Simulation summary

| formula | space group | system | method | result |
|---|---|---|---|---|
| Si2GeSn | R3m, No. 160 | (0001)-plane biaxial strain: +2.4%, cell clamped out of plane | DFT-r2SCAN | mean nearest-neighbor separation 2.482 angstrom; distance from tin to the closest atom in its first coordination shell 2.600 angstrom; first-shell Sn bond distance (max.) 2.623 angstrom |
| CuAgGa2S2Se2 | P1, No. 1 | same cell size and shape as CuAgIn2S2Se2 | DFT-r2SCAN | mean nearest-neighbor separation 2.440 angstrom; mean distance d_avg of the 4 nearest atoms from the Ga site 2.449 angstrom |
| Ta2Nb7 | C2/m | +2% biaxial strain in the (100) plane, other dimensions held | DFT-r2SCAN | mean nearest-neighbor separation 2.852 angstrom; distance from niobium to the closest atom in its first coordination shell 2.829 angstrom; first-shell Nb bond distance (max.) 3.389 angstrom |
| AuAlSe2 | R-3m, No. 166 | same cell size and shape as AuAlS2 | DFT-r2SCAN | mean nearest-neighbor separation 2.324 angstrom; mean distance d_avg of the 4 nearest atoms from the Se site 2.381 angstrom |
| TiNi2 | Fd-3m, No. 227 | +1.6% [001] uniaxial strain, lateral dimensions fixed | DFT-r2SCAN | mean nearest-neighbor separation 2.486 angstrom; distance from nickel to the closest atom in its first coordination shell 2.350 angstrom; first-shell Ni bond distance (max.) 2.369 angstrom |
| double perovskite NaLa2TaO6 | - | applied [010]–[100] shear of +1.5% | DFT-HSE06 | mean nearest-neighbor separation 2.096 angstrom; distance from sodium to the closest atom in its first coordination shell 2.309 angstrom; first-shell Na bond distance (max.) 2.412 angstrom |
| chalcopyrite cadmium silicon arsenide | I-42d, No. 122 | applied [110]–[001] shear of +1.5% | DFT-HSE06 | mean nearest-neighbor separation 2.434 angstrom; distance from cadmium to the closest atom in its first coordination shell 2.648 angstrom; first-shell Cd bond distance (max.) 2.654 angstrom |
| Be2SSe | P-4m2, No. 115 | +1.6% [110] uniaxial strain, lateral dimensions fixed | DFT-r2SCAN | mean nearest-neighbor separation 2.167 angstrom; distance from beryllium to the closest atom in its first coordination shell 2.148 angstrom; first-shell Be bond distance (max.) 2.225 angstrom |
| cobalt monoboride | Pnma, No. 62 | (001)-plane biaxial strain: +1.6%, cell clamped out of plane | DFT-r2SCAN | mean nearest-neighbor separation 1.965 angstrom; distance from boron to the closest atom in its first coordination shell 1.853 angstrom; first-shell B bond distance (max.) 2.160 angstrom |
| Ge5Si3 | Pm | +3.6% biaxial strain in the (001) plane, other dimensions held | DFT-r2SCAN | mean nearest-neighbor separation 2.439 angstrom; distance from silicon to the closest atom in its first coordination shell 2.416 angstrom; first-shell Si bond distance (max.) 2.499 angstrom |
| Hf2Nb2Al3 | P6/mmm, No. 191 | same cell size and shape as Hf2Zr2Al3 | DFT-r2SCAN | mean nearest-neighbor separation 2.784 angstrom; mean distance d_avg of the 15 nearest atoms from the Nb site 3.219 angstrom |
| red zinc diphosphide | - | (001)-plane biaxial strain: +3%, cell clamped out of plane | DFT-r2SCAN | mean nearest-neighbor separation 2.262 angstrom; distance from phosphorus to the closest atom in its first coordination shell 2.196 angstrom; first-shell P bond distance (max.) 2.463 angstrom |
| TaIrGe | F-43m, No. 216 | same cell size and shape as TaIrSi | DFT-r2SCAN | mean nearest-neighbor separation 2.564 angstrom; mean distance d_avg of the 4 nearest atoms from the Ge site 2.564 angstrom |
| MgHgBeS3 | Imm2, No. 44 | (001)-plane biaxial strain: -4.5%, cell clamped out of plane | DFT-HSE06 | mean nearest-neighbor separation 2.247 angstrom; distance from mercury to the closest atom in its first coordination shell 2.472 angstrom; first-shell Hg bond distance (max.) 2.478 angstrom |
| Rb2PdH6 | Fm-3m, No. 225 | +1.6% [110] uniaxial strain, lateral dimensions fixed | DFT-r2SCAN | mean nearest-neighbor separation 1.947 angstrom; distance from palladium to the closest atom in its first coordination shell 1.630 angstrom; first-shell Pd bond distance (max.) 1.630 angstrom |
| orthorhombic perovskite lanthanum gallate | - | applied [100]–[010] shear of +2.4% | DFT-PBEsol | mean nearest-neighbor separation 2.059 angstrom; distance from lanthanum to the closest atom in its first coordination shell 2.392 angstrom; first-shell La bond distance (max.) 2.832 angstrom |
| HfNi5 | Cmmm, No. 65 | (100)-plane biaxial strain: +3%, cell clamped out of plane | DFT-r2SCAN | mean nearest-neighbor separation 2.532 angstrom; distance from hafnium to the closest atom in its first coordination shell 2.620 angstrom; first-shell Hf bond distance (max.) 2.692 angstrom |
| Nb4S3Se5 | P3m1 | +2.4% uniaxial strain along [1-100], other dimensions held | r2SCAN+D3(BJ) | mean nearest-neighbor separation 2.541 angstrom; distance from selenium to the closest atom in its first coordination shell 2.593 angstrom; first-shell Se bond distance (max.) 2.631 angstrom |
| TaCo2P2 | P-3m1, No. 164 | same cell size and shape as ZrCo2P2 | DFT-r2SCAN | mean nearest-neighbor separation 2.274 angstrom; mean distance d_avg of the 6 nearest atoms from the Ta site 2.645 angstrom |
| B2 ruthenium aluminide | - | applied [001]–[110] shear of +4.5% | DFT-r2SCAN | mean nearest-neighbor separation 2.528 angstrom; distance from ruthenium to the closest atom in its first coordination shell 2.528 angstrom; first-shell Ru bond distance (max.) 2.637 angstrom |
| LaSc2NC2 | P-3m1, No. 164 | same cell size and shape as LaSc2NO2 | DFT-r2SCAN | mean nearest-neighbor separation 2.303 angstrom; mean distance d_avg of the 3 nearest atoms from the C site 2.291 angstrom |
| PdCoO2 delafossite | - | applied [11-20]–[0001] shear of +2.4% | DFT-r2SCAN | mean nearest-neighbor separation 1.917 angstrom; distance from cobalt to the closest atom in its first coordination shell 1.890 angstrom; first-shell Co bond distance (max.) 1.896 angstrom |
| A-type lanthana | - | applied [1-100]–[0001] shear of +3.6% | DFT-r2SCAN | mean nearest-neighbor separation 2.431 angstrom; distance from lanthanum to the closest atom in its first coordination shell 2.365 angstrom; first-shell La bond distance (max.) 2.794 angstrom |
| MoAu | Cmme | on the lattice of NbAu | DFT-PBEsol | mean nearest-neighbor separation 2.800 angstrom; mean distance d_avg of the 12 nearest atoms from the Mo site 2.883 angstrom |